## geikielite (MgTiO3) in #148, (10-14) surface plane
r²SCAN results
VBM depth below vacuum: 7.2 eV

## tetragonal RbLiS in #129, (001) surface plane
r²SCAN results
VBM depth below vacuum: 2.4 eV

## BaSr2O3 in P-3m1, (10-12) surface
r²SCAN results
VBM depth below vacuum: 3.6 eV

## ilmenite-type ZnTiO3 in R-3, (0001) surface
r2SCAN+U+rVV10 results
VBM depth below vacuum: 6.6 eV

## Sr3In2O5F2 in I4/mmm, (001) surface
r²SCAN results
VBM depth below vacuum: 3.9 eV

## rhombohedral Tl2BiSbTe4 in #166, (01-18) surface plane
r2SCAN+rVV10 results
VBM depth below vacuum: 4.5 eV

## tetragonal Rb2KScF6 in #87, (100) surface plane
r²SCAN results
VBM depth below vacuum: 7.8 eV

## β-B2O3 in Cmc21, (010) surface
r²SCAN results
VBM depth below vacuum: 8.3 eV

## monoclinic SiSeS in #14, (100) surface plane
r2SCAN+rVV10 results
VBM depth below vacuum: 6.5 eV

## orthorhombic Ca3CdO4 in #65, (201) surface plane
r²SCAN results
VBM depth below vacuum: 4.4 eV

## tetragonal Ba2AgScO4 in #123, (110) surface plane
r²SCAN results
VBM depth below vacuum: 4.9 eV

## triclinic Ba4Bi2O9 in #2, (02-1) surface plane
r²SCAN results
VBM depth below vacuum: 3.8 eV

## tetragonal CrGeSbO6 in #102, (110) surface plane
r2SCAN+U results
VBM depth below vacuum: 6.8 eV

## CaY2O4 in Pnma, (001) surface
r²SCAN results
VBM depth below vacuum: 6.0 eV

## triclinic SrSiO3 in #2, (001) surface plane
r²SCAN results
VBM depth below vacuum: 6.0 eV

## monoclinic GeSi2As3 in #12, (20-1) surface plane
r2SCAN+rVV10 results
VBM depth below vacuum: 5.3 eV